{"formula": "β-Ga2O3 (C2/m) with Sn on 4.17% of the Ga sites (1.6×10²¹ cm⁻³)", "case": "periodic array of neutral dopants, site beside 6 O, at the undoped r2SCAN lattice, site symmetry m, no spin-orbit coupling", "xc": "TASK on r2SCAN geometries", "remark": "not checked against measurements", "rigid-band Fermi level above the CBM of the pristine host at the same electron density [eV]": 1.279, "density of states at the Fermi energy for a rigid-band model of the pristine host with equal electron density [per eV per cm³]": 2.4e+21}
{"formula": "monoclinic hafnium dioxide", "sg": "P21/c", "case": "sulfur–fluorine defect pair (S_O–F_i), charge -1, on the O site with 3 Hf at 2.04 to 2.14 Å, atom: S with 4 Hf at 2.41 to 2.73 Å, 1 F at 2.61 Å and 9 O at 2.61 to 3.06 Å, part of the defect", "xc": "HSE06 ΔSCF on r2SCAN geometries", "remark": "such values missed their lab check, which had only other elements", "S 2p core-level shift with respect to S_O in the 0 charge state [eV]": -0.32}
{"formula": "CH3CH(CH)NC(CH3)N adsorbed on Co(0001)", "xc": "RPBE//rev-vdW-DF2", "remark": "the same calculation in rev-vdW-DF2 missed its lab check", "reaction energy to form it from the gases CH4, NH3 and H2 [eV]": 7.32}
{"formula": "the aqueous cleavage of the Si-Si bond of Si(OH)3-SiH3 (a cluster model of silicon) by water (helped by HF)", "case": "3 further explicit waters, etchant at 1 mol/L, associative path", "xc": "DLPNO-CCSD(T)/CBS//B3LYP-D4 plus ωB97M-V/SMD solvation", "remark": "this method missed its lab check; the change with temperature is unreliable", "log10 of the Eyring rate constant per bond (s⁻¹) at 80 °C and 1 M etchant": -6.5}